HgGeBrCl5, sheet by PBE+D3 (remark: doubtful) => electron affinity 4.89 eV
(10-10)-oriented hexagonal ordered Ge0.75Si0.25 surface in P6_3mc, #186, 10.4 Å film, hydrogen-capped by r²SCAN => electron affinity 3.58 eV
(110)-oriented 3C-CSi surface in F-43m, #216, 7.8 Å film, hydrogen-capped by MS2 => electron affinity 2.94 eV
monoclinic PtS4Sn in P2/m, #10, two-dimensional structure, 2 layers by HSE06@PBE => electron affinity 4.67 eV
(11-20)-oriented trigonal AlGaInN3 surface in P3m1, #156, 8.2 Å film by PBE => electron affinity 4.35 eV
YScInN3 in Imm2, (010) surface, 9.4 Å film by LDA => electron affinity 3.05 eV
SSr, (001) slab, about 9 Å thick, with Pb for the outermost Sr by optB88-vdW => electron affinity 3.44 eV
monoclinic S3Sb2 in C2/m, #12, two-dimensional structure, 3 layers by RPBE+D3 (remark: doubtful) => electron affinity 4.61 eV
(110)-oriented orthorhombic ordered Sn0.5Si0.5O2 surface in C222_1, #20, 15.4 Å film by LDA => electron affinity 6.02 eV
(110)-oriented zinc-blende GaSb surface, 17.3 Å film by rVV10 => electron affinity 4.20 eV; vs expt.: electron affinity = 4.06 eV (single crystal, (110) face, photoelectric threshold minus gap)
(010)-oriented orthorhombic Ag2Cl5Na3 surface in Immm, #71, 8.3 Å film by PBEsol => electron affinity 3.08 eV
monoclinic In6SSe3Te2 in Cm, #8, two-dimensional structure, 1 layer by revPBE+D3(BJ) => electron affinity 4.10 eV
(001)-oriented rutile O2Ti surface in P4_2/mnm, #136, 8.9 Å film by PBE => electron affinity 3.93 eV; vs expt.: O2Ti (rutile, P42/mnm): electron affinity = 4 eV (single crystal, derived from Au barrier height, assuming effective mass 9 m0, Au Schottky barrier)
In2GaP3 in Imm2, (100) surface, 4.0 Å film by LDA => electron affinity 3.93 eV
(100)-oriented theta-Al2O3 surface, 22.9 Å film by revPBE+D3(BJ) => electron affinity 2.35 eV; vs expt.: Al2O3 (amorphous): electron affinity = 3 eV
rhombohedral SSeW in R3m, #160, two-dimensional structure, 1 layer by PBE+rVV10L (remark: doubtful) => electron affinity 3.29 eV